compound & space group & case & functional & remark & result & measured \\
\hline
Ni6HfGe4 & P-6m2 & Fe substituting for Ni (11-fold site), 1 in 18 & r2SCAN & doubtful: a missing or small moment may come from starting with too little spin, or none & ΔE_sub 0.92 eV & - \\
Ba3SiO5 (tribarium silicate) & I4/mcm, tetragonal & - & PBE0 & - & calculated largest Eg near the Fermi energy 5.760 eV; calculated E_gap (HOMO-LUMO) 5.760 eV & - \\
PdTl2 & I4/mcm, tetragonal & (101) surface, 10.9 Å film & r2SCAN & - & E_vac − EF 3.89 eV & - \\
post-titanite CaGe2O5 & - & germanium-site gallium (5-fold site), 1 in 8 & HSE06 & doubtful & calculated largest Eg near the Fermi energy 2.389 eV; calculated E_gap (HOMO-LUMO) 1.985 eV & - \\
FeSO4 & Pmn21 & - & HSE06 & not the ground state & maximum atom-resolved spin moment 3.616 μ_B & FeSO4 (CrVO4 type, Cmcm): ordered moment = 4.1 μB (for Fe) \\
ZrNi2Si2 & I4/mmm, tetragonal & (100) surface, 5.6 Å film & r2SCAN & - & avg. NN distance rNN 2.330 Å; film thickness (nucleus to nucleus) 4.166 Å; shortest interatomic distance 2.186 Å & - \\
Al4SnSiTe2 & I-4, tetragonal & - & LDA & - & calculated VBM–CBM gap 0.96 eV & - \\
MgZn2O3 & P-3m1, trigonal & (10-10) surface, 10.4 Å film & HSE06 & - & VBM depth below vacuum 5.98 eV & - \\
Mg2Sc4Sn3Si & Amm2 & - & PET-OMat-S (machine-learned potential) & - & formation energy from the elements -0.52 eV atom⁻¹ & - \\
Ti2CSb & P63/mmc & (10-10) surface, 5.6 Å film & HSE06 & - & calculated VBM–CBM gap 0.00 eV & - \\
Mg3Zn3S5Se & Cm & neutral Zn-on-Mg antisite (next to 4 S), 36-atom cell, from the pure elements & vdW-DF-cx & doubtful: it includes the strain energy of another functional's geometry & E_form 1.38 eV & - \\
K2NiF4-type calcium orthosilicate & - & silicon-site selenium, 1 in 5 & HSE06 & - & calculated largest Eg near the Fermi energy 4.862 eV; calculated E_gap (HOMO-LUMO) 4.862 eV & - \\
K4In4AsP3 & P1, triclinic & - & HSE06 & - & V/N 29.8 Å3/atom & - \\
Mo2SSe2Te & Cm, monoclinic & sheet, 2 layers & LDA & doubtful & EA 4.30 eV & - \\
Ba2ZnAsSb & P21/m, monoclinic & (010) surface, 11.5 Å film & HSE06 & - & VBM depth below vacuum 3.88 eV & - \\
PbZrSe3 & Pnma, orthorhombic & - & SevenNet-l3i5 (machine-learned potential) & - & V/N 28.3 Å3/atom & - \\
La3Ni & Pnma, orthorhombic & (100) surface, 3.5 Å film & AM05 & - & average DOS within approximately ±0.2 eV of the Fermi level 2.214 states/eV per atom & - \\
Mg2Cd2S3Se & P3m1 & I substituting for S (site 2 of 3), 1 in 12 & LAK & - & calculated largest Eg near the Fermi energy 2.075 eV; calculated E_gap (HOMO-LUMO) 0.000 eV & - \\
In8P7Sb & R3m & neutral In vacancy (site 7 of 8), 48-atom cell, from the pure elements & r2SCAN & - & E_form 1.61 eV & - \\
NiAg4Al5 & Pm, monoclinic & aluminum-site indium (site 1 of 5), 1 in 20 & PBEsol & - & average DOS within approximately ±0.4 eV of the Fermi level 0.279 states/eV per atom & - \\
BaInGe & P3m1 & (11-20) surface, 11.4 Å film & HSE06 & doubtful & E_vac − EF 3.48 eV & - \\
H2MnPCO6 & C2/m, monoclinic & manganese-site nickel, 1 in 4 & HSE06 & - & calculated largest Eg near the Fermi energy 4.283 eV; calculated E_gap (HOMO-LUMO) 4.283 eV; net spin magnetic moment per cell 17 μ_B; maximum atom-resolved spin moment 4.532 μ_B & - \\
CaMg3O4 & Pmmm & N substituting for O (site 2 of 3), 1 in 16 & PBEsol+SOC & - & net spin magnetic moment per cell 0.998 μ_B; maximum atom-resolved spin moment 0.476 μ_B; max. abs. orbital moment on a single atom 0.004 μ_B & - \\
BaMgAu2 & - & (11-20) film, about 14 Å thick (on the ordered crystal's own axes), with Ag for the outermost Au & HSE12 & - & E_vac − EF 3.12 eV & - \\
Sr2Mg6Zn3 & P-62m & - & r2SCAN+D3(BJ)-ATM & - & average DOS within approximately ±0.4 eV of the Fermi level 0.560 states/eV per atom & - \\
PH4Br & P4/nmm & sheet, 1 layer & HISS & - & calculated Eg^dir 5.977 eV; hole effective mass mh* harmonically averaged over directions 1.515 m0 & - \\
Sc2RuNi & Fm-3m, cubic & (110) surface, 4.4 Å film & HISS & doubtful: it includes the strain energy of another functional's geometry & E_surf 1.81 J m-2 & - \\
PbO2 & Pnnm & - & HSE06 & doubtful: the gap is so narrow that the bands may be crossed or inverted & calculated VBM–CBM gap 0.10 eV & PbO2 (β, P42/mnm): optical gap = 1.7 eV \\
CuSn2 & - & (001) film, about 12 Å thick, with Al for the outermost Sn & PBEsol & doubtful & average DOS within approximately ±0.2 eV of the Fermi level 0.500 states/eV per atom & - \\
AgAuTe & C2/m, monoclinic & (001) surface, 11.1 Å film & r2SCAN & - & E_surf 0.31 J m-2 & - \\
Al3In9P2Sb10 & Cm & - & r2SCAN & - & average distance from In to its 4 nearest neighbors 2.788 Å; average distance from Al to its 4 nearest neighbors 2.640 Å & - \\
Ti2MnFeRh2Al2 & P-4m2, tetragonal & neutral iron antisite on the manganese site, 32-atom cell & r2SCAN & doubtful & average DOS within approximately ±0.4 eV of the Fermi level 0.252 states/eV per atom; DOS spin polarization near EF -12.57 %; net spin magnetic moment per cell 3.001 μ_B; maximum atom-resolved spin moment 3.607 μ_B & - \\